Simulation summary

r2SCAN+rVV10 run on triclinic C22H12Br4FeO2S16 (space group #1) finished: cell volume per atom = 15.6 Å^3/atom
r²SCAN run on rhombohedral Ga2InPdSc4 (space group #166) finished: cell volume per atom = 19.5 Å^3/atom
r²SCAN run on monoclinic VIrCaO6 (space group #15) finished: ΔHf = -2.04 eV/atom
r²SCAN run on DyCuSi (space group P63/mmc) finished: electric field gradient (EFG) Vzz at copper nuclei = 7.48 ×10²¹ V/m², EFG asymmetry parameter η at the Cu site = 0.00, Cu quadrupolar coupling constant CQ (absolute value) = 39.8 MHz, highest ν_NQR(Cu) = 19.9 MHz, electric field gradient (EFG) Vzz at silicon nuclei = 0.31 ×10²¹ V/m², EFG asymmetry parameter η at the Si site = 0.00